First-principles data

Calculations on the initial uptake of bis(ethylbenzene)molybdenum after the inhibitor acetylacetone (enol) (100 Pa; a full layer wherever it stays) on bare W(110) vs. amorphous Si3N4 (4.3 nm⁻² NH2, 4.3 nm⁻² NH) (precursor at 10 Pa) with transition-state theory on optB88-vdW//r2SCAN+rVV10 (no better than guessing on published processes) (remark: r2SCAN+rVV10 missed its lab check on sticking probabilities; first steps on ideal surfaces, not a film's selectivity; one patch of a glass that a learned potential made; the slab has a lower form; this approach missed its lab check on selectivity; uptake on Si3N4 is rough; uptake on W(110) may be too high) yield a log10 of the W(110)/Si3N4 uptake rate ratio at 150 °C of 1.8, a log10 of the W(110)/Si3N4 uptake rate ratio at 250 °C of 1.5 and a log10 of the W(110)/Si3N4 uptake rate ratio at 350 °C of 1.2.